HSE run on ScTa5 in P-62m, no. 189 (remark: doubtful: it includes the strain energy of another functional's geometry) finished: E_form = 0.28 eV atom⁻¹
r²SCAN run on Nb2FePtSn2 in I-42d, no. 122 finished: E_form = -0.37 eV atom⁻¹
SCAN0 run on Cs2TlCl3 in Immm, no. 71 finished: theoretical band-gap energy = 5.94 eV
GGA-PBEsol run on Ba2Sr2Ti2Te7Se in P1, no. 1 finished: E_form = -1.28 eV atom⁻¹
r2SCAN+rVV10 run on TiZrTaSe6 in P3m1, no. 156, +0.75% biaxial strain in the (0001) plane finished: average volume per atom = 23.4 A^3/atom
GGA-PBEsol run on Heusler NbCo2Sn finished: E_form = -0.17 eV atom⁻¹
r²SCAN run on Sr2NiGe in R3m finished: near-Fermi-level density of states (DOS, window half-width ≈ 0.2 eV) = 0.829 states/eV per atom, average band velocity magnitude at EF = 2.694 10⁵ m/s, polarization-averaged intraband plasma energy = 2.891 eV, bare in-plane plasma frequency ωp,ab = 3.456 eV, ωp ∥ c = 1.086 eV, mean ρ0 × λ over crystal directions = 22.84 10⁻¹⁶ Ω m²
r2SCAN+rVV10 run on CaNiPd in Imma, no. 74 finished: theoretical band-gap energy = 0.00 eV
Stillinger-Weber (force field) run on Zn3CdTe4 in Amm2 finished: average volume per atom = 32.6 A^3/atom
PET-OMat-S (machine-learned potential) run on Sc3Ru2Au in Cmmm, no. 65 finished: frequency of the lowest Γ-point optical mode (negative values denote imaginary frequencies) = 80.16 cm^-1
HSE run on Fr4BiAsP4 in Fmm2, no. 42 (remark: doubtful: the cell and its end members may not have kept one structure) finished: ΔH_mix relative to Fr2AsP2 (Fmmm) and Fr2BiP2 (Fmmm) = 1.493 meV per atom
LAK run on ordered W0.5Mo0.5Pt in Pmmm, no. 47, on the lattice of WMoRh2 (remark: doubtful) finished: average band velocity magnitude at EF = 3.527 10⁵ m/s
r²SCAN run on MgLaNi2Bi2 in P-3m1 finished: average volume per atom = 21.6 A^3/atom
PET-OMat-S (machine-learned potential) run on Sc2AlN3 in P-3m1, no. 164, +1.6% biaxial strain in the (0001) plane finished: average volume per atom = 10.8 A^3/atom
MACE-MPA-0 (machine-learned potential) run on Ca2CuO4 in I4/mmm, no. 139 finished: average volume per atom = 12.2 A^3/atom
optB88-vdW run on ordered Zn0.5Cd0.5Br2 in P2221, no. 17 finished: hole effective mass (harmonic mean over directions) = 0.931 m_0
BLYP+D3(BJ) run on copper(III) fluoride in P6322, no. 182, -1% biaxial strain in the (10-10) plane finished: average volume per atom = 11.0 A^3/atom
PBEsol+D3(BJ) run on SrSnP in P21/m, no. 11 (remark: doubtful) finished: near-Fermi-level density of states (DOS, window half-width ≈ 0.4 eV) = 0.388 states/eV per atom
MACE-MPA-0 (machine-learned potential) run on InGa6N4Sb3 in Cm, no. 8 finished: frequency of the lowest Γ-point optical mode (negative values denote imaginary frequencies) = 38.53 cm^-1
HSE06+D3(BJ) run on C4O6 in P21/c, no. 14 (remark: without LO-TO splitting) finished: top zone-centre optical mode = 1965 cm^-1
LDA run on RuPt3 in P4/mmm, no. 123 finished: near-Fermi-level density of states (DOS, window half-width ≈ 0.2 eV) = 1.318 states/eV per atom
r2SCAN-L run on B2NP in P-4m2, no. 115 finished: conduction-band effective mass = 0.35 m_0
HSE run on LiSnN in P63mc finished: ρ = 5.136 g/cc, avg. NN distance rNN = 2.190 Å, lattice constant a = 3.233 Å, cell parameter along the c axis = 9.974 Å, average distance from the Sn site to its 3 nearest neighbors = 2.185 Å
PET-OMAD-S (machine-learned potential) run on barium oxide in P63/mmc, no. 194 finished: polycrystalline shear modulus in the Voigt-Reuss-Hill approximation = 16.07 GPa, Hill-averaged Young's modulus = 44.21 GPa, elastic stiffness constant C11 = 76.47 GPa, elastic stiffness constant C12 = 63.58 GPa, elastic stiffness constant C13 = 35.57 GPa, elastic stiffness constant C33 = 110.4 GPa [experimental value: BaO (rock salt, Fm-3m): shear modulus = 36.79 GPa (296 K, adiabatic, Hill average of single-crystal constants, ultrasonic pulse)]
GGA-PBEsol run on PbSeS in Ima2, no. 46 finished: frequency of the highest optical mode at Γ in the computed cell = 374.0 cm^-1
GGA-PBEsol run on MgAg2SnS4 in P-42m, no. 111 (remark: without LO-TO splitting) finished: top zone-centre optical mode = 340 cm^-1
MS2 run on LaCo2B2 in I4/mmm, no. 139, -3% biaxial strain in the (001) plane, other dimensions held finished: near-Fermi-level density of states (DOS, window half-width ≈ 0.2 eV) = 0.436 states/eV per atom
rSCAN run on SrLa2InN in P4/mmm finished: near-Fermi-level density of states (DOS, window half-width ≈ 0.4 eV) = 0.523 states/eV per atom
LDA run on LiAgSe in F-43m, no. 216, on the lattice of LiAgTe finished: theoretical band-gap energy = 0.00 eV
r²SCAN run on La2NiC2 in I4/mmm finished: frequency of the lowest Γ-point optical mode (negative values denote imaginary frequencies) = 77.48 cm^-1
r²SCAN run on Y2N in R-3m (remark: without LO-TO splitting) finished: top zone-centre optical mode = 379 cm^-1
HSE run on YO2 in Amm2 finished: lattice constant a = 4.121 Å, b = 3.465 Å, cell parameter along the c axis = 10.67 Å, ρ = 5.269 g/cc, avg. NN distance rNN = 1.963 Å, average distance between Y and its 4 nearest neighbours = 2.218 Å